Computed values

Compound, Symmetry, Case, Method, Remark, Core-level Hf 4f binding-energy shift (relative to the perfect crystal) [eV]
monoclinic HfO2, P21/c, "interstitial Co, charge -1, atom: Hf with 7 O at 2.04 to 2.35 Å and 1 Co at 2.57 Å, 2.6 Å from the defect", PBEsol ΔSCF on r²SCAN geometries, "such values missed their lab check, which had only other elements; the frozen core may make Hf's shifts 10 to 20% too large", -0.90
HfSiO₄, No. 141, "vacancy-fluorine pair (V_{Si}–F_{O}), charge -3, atom: Hf with 7 O at 1.97 to 2.41 Å and 1 F at 2.21 Å, 2.2 Å from the defect", HSE06 ΔSCF on r²SCAN geometries, "such values missed their lab check, which had only other elements; the frozen core may make Hf's shifts 10 to 20% too large", -1.23